crystal & space group & case & method & remark & average electron effective mass [mₑ] \\
\hline
WTe2 & P-6m2 & sheet, 1 layer & rVV10 & - & 0.32 \\
GaAlBAs$_3$ & Cm, #8 & - & DFT (PBEsol) & doubtful & 0.33 \\